Calculated properties

- WMoS4 in P-6m2, S on W's site: r2SCAN+rVV10 with HSE06 band edges trap level Et − Ev (0/1-) 0.92 eV, trap depth Ec − Et (0/1-) 0.45 eV
- HZO in Pc, monoclinic, oxygen–hafnium divacancy (VO–VHf), modeled as an ordered alloy: r2SCAN (remark: v_Hf–v_O(-4) may not be converged; v_Hf can rearrange into a lower defect) complex binding energy (positive = bound) for V_Hf^4- + V_O^0 → (V_Hf-V_O)^4- 0.31 eV
- Fe2Se3S in Pm, (100) surface, ending in Se over Fe, from the bulk band edges: HSE06 VBM depth below vacuum 6.3 eV
- Sr2CaO3 in P-3m1, trigonal, F replacing O (FO), 2d site at (1/3, 2/3, 0.85), at the chemical potential limit minimizing the defect formation energy: r2SCAN with HSE06 band edges formation energy at the VBM for charge state +1 -3.50 eV, formation energy at the VBM for charge state 0 1.34 eV
- SrS2O6 in R3: HSE06 calculated bandgap in the monolayer limit 7.28 eV
- monoclinic HfO2 in P21/c, S on O's site next to interstitial N: PBE0 (remark: S_O–N_i(+5) can rearrange into a lower defect; S_O–N_i(+5) may not be converged; S_O–N_i can rearrange into a lower defect; N_i can rearrange into a lower defect; a level of S_O–N_i may be missing) complex binding energy (positive = bound) for S_O^2+ + N_i^3+ → (S_O-N_i)^5+ 0.26 eV
- Sr4Ta2O9 in P63/m, hexagonal, La replacing Sr (LaSr), Wyckoff position 2b at (0, 0, 0): r2SCAN with HSE06 band edges E_ZPL (hole capture, initial charge 0) 4.78 eV, relaxation energy for hole capture in charge state 0 1.20 eV, mean phonon energy Eph for capture of a hole by the 0 charge state 65 meV, HR factor S, lower limit (h⁺ capture, charge state 0) 18.6, classical barrier ΔEb for non-radiative hole capture in the 0 charge state 2.67 eV, PL band maximum ħω_max for radiative capture of a VBM hole in charge state 0 3.58 eV
- alpha-iron tetraphosphide, Ge replacing P (GeP), lattice site 4e (0.07, 0.72, 0.86), growth environment where the defect forms most readily: r2SCAN with HSE06 band edges ΔHf (EF = E_VBM + Eg/2) 0.71 eV
- SrBi2O4 in C2/m, monoclinic, O monovacancy (VO), Wyckoff site 4i, x = 0.33, y = 0, z = 0.58: r2SCAN+rVV10 with HSE06 band edges (remark: further charges may be stable) trap level Et − Ev (2+/1+) 2.24 eV, trap depth Ec − Et (2+/1+) 1.49 eV, trap level Et − Ev (1+/0) 2.25 eV, trap depth Ec − Et (1+/0) 1.48 eV
- U2Co2In in P4/mbm, tetragonal, (110) facet, terminated by half a layer of In over U: r2SCAN work function Φ 3.7 eV
- wurtzstannite CZTS, Sb replacing Sn (SbSn), under the most favorable growth conditions for the defect: r2SCAN with HSE06 band edges ΔHf (EF = E_VBM + Eg/2) 0.94 eV
- ZnSnP14 in Pnma, Se on P's site, site 8d at 0.14 0.05 0.12: HSE06 (remark: further charges may be stable) trap level Et − Ev (1+/1-) 1.44 eV, trap depth Ec − Et (1+/1-) 0.45 eV
- DyCoxRu1−xSi (x = 0.5) in Pnma, orthorhombic, disordered solid solution: r2SCAN ΔE_mix 5.1 meV atom⁻¹, regular-solution interaction parameter 0.061 eV per shared site, net spin moment ms (4f moments not included) 0.00 Bohr magnetons per atom, mass per unit volume 8.77 g/cm³, deviation from Vegard's law, (V − V_Vegard)/V_Vegard -0.1 %
- CuGaOS in P21/c, monoclinic, Cu monovacancy (VCu), under the most favorable growth conditions for the defect: r2SCAN with HSE06 band edges ΔHf (EF = E_VBM + Eg/2) 0.17 eV
- Be2SnGeP4 in I-4, tetragonal, Sb replacing Sn (SbSn): r2SCAN with HSE06 band edges (remark: further charges may be stable) trap level Et − Ev (1+/0) 1.28 eV, trap depth Ec − Et (1+/0) 0.35 eV
- Ba2ZnSbP in P21/m, monoclinic, (10-1) facet, terminated by Sb over Ba: r2SCAN+rVV10 azimuthally averaged tensile surface stress -0.5 N/m